Calculated properties

| Formula | Symmetry | System | Functional | Remark | Result | measured |
|---|---|---|---|---|---|---|
| orthorhombic Nb₆Cu₃Ag | Amm2, No. 38 | ε_biax = -2.25% in the (010) plane, all other strains zero | r2SCAN | - | mean NN distance 2.672 Å; distance from silver to the closest atom in its first coordination shell 2.599 Å; maximum first-shell Ag–neighbour separation r_max 3.279 Å | - |
| zincblende MgSe | - | ε_biax = +3% in the (110) plane, all other strains zero | LDA | - | theoretical band gap 2.20 eV | unstrained MgSe (zinc blende, F-43m): band gap 4.05 eV (300 K) |
| monoclinic ZrSn₂S₄Se₂ | Cm, No. 8 | biaxial ε∥ = -0.75%, (010) plane | r²SCAN+D3(BJ) | - | a-axis lattice constant 13.55 Å; lattice parameter b 3.726 Å; lattice parameter c 8.890 Å; mass density 4.720 g/cc; mean NN distance 2.571 Å; distance from selenium to the closest atom in its first coordination shell 2.650 Å | - |
| orthorhombic CdSnAsBi | I2₁2₁2₁, No. 24 | - | PBEsol | - | E_form 0.04 eV atom⁻¹ | - |
| Ga2Si4O11 | P-1 | - | r²SCAN+D3(BJ) | - | CBM effective mass 0.50 m_0 | - |
| cubic Ba₂SrSeO₆ | Fm3̄m, No. 225 | - | r2SCAN | - | lowest optical phonon frequency at Γ (imaginary shown as negative) 66.21 cm-1; mean phonon thermal conductivity κph at a temperature of 300 K 3.765 W m-1 K-1; direction-averaged lattice contribution to the thermal conductivity at room temperature with every element isotopically pure 3.802 W m-1 K-1 | - |
| monoclinic Ag₂Ga₂Te₃S | C2, No. 5 | - | MS-PBEl | - | CBM effective mass 0.08 m_0 | - |
| Mg3Sc4Ru | P4/mmm | - | SOGGA11 | - | mean density of states in a window of roughly ±0.2 eV centred on EF 0.796 states/eV per atom | - |
| rhombohedral Ge₃Si₁₁ | R3m, No. 160 | - | SOGGA11-X | - | theoretical band gap 2.78 eV | - |
| orthorhombic BaZrTe₃ | Cmmm, No. 65 | - | MACE-MPA-0 (machine-learned potential) | - | lowest optical phonon frequency at Γ (imaginary shown as negative) -30.74 cm-1 | - |
| SrHfO3 | R-3c | - | PBEsol | without LO-TO splitting | highest phonon wavenumber at q = 0 (without LO–TO splitting) 812 cm-1 | - |
| half-Heusler VCoSn | F-43m | - | PBEsol | - | Hill-averaged Poisson ratio 0.337; polycrystalline longitudinal sound velocity 5.526 km s⁻¹; aggregate shear-wave velocity VS 2.739 km s⁻¹; elastic-constant Debye temperature TD 365.6 K | - |
| tetragonal Rb₂MoF₄Br₂ | I4/mmm, No. 139 | - | PBEsol | without LO-TO splitting | highest phonon wavenumber at q = 0 (without LO–TO splitting) 579 cm-1 | - |
| white tin (Sn) | - | +1% uniaxial strain parallel to [100] | optB88-vdW | - | lowest optical phonon frequency at Γ (imaginary shown as negative) 39.96 cm-1 | - |
| MgCuF4 | P21/c | - | SevenNet-l3i5 (machine-learned potential) | - | volume 11.6 A^3/atom | - |
| tetragonal BaCaLa₂Rh | P4/mmm, No. 123 | - | optB88-vdW | without LO-TO splitting | highest phonon wavenumber at q = 0 (without LO–TO splitting) 197 cm-1 | - |